Simulation summary

* CoRuScZr in No. 99, -1.2% biaxial strain in the (100) plane: DFT-PBEsol (remark: doubtful) mean Fermi speed 3.544 10⁵ m/s
* anti-rutile NTi$_2$, +1.5% uniaxial strain along [110], other dimensions held: DFT (r2SCAN) average DOS within approximately ±0.2 eV of the Fermi level 0.465 states/eV per atom, E$_{strain}$ 3.562 meV per atom, uniaxial normal stress (compression negative) 5.979 GPa
* GaO$_2$Rb in No. 122: DFT-PBEsol m$_h$* (harmonic average over directions) 2.890 m₀, shear modulus (VRH average) 28.86 GPa, Hill-averaged Young's modulus 75.83 GPa, stiffness matrix element C11 143.2 GPa, stiffness matrix element C12 42.12 GPa
* DyPtBi in F-43m: DFT-PBEsol average DOS within approximately ±0.4 eV of the Fermi level 2.021 states/eV per atom, spin polarization around the Fermi energy -88.93 %, highest spin magnetic moment among all atomic sites 4.767 μB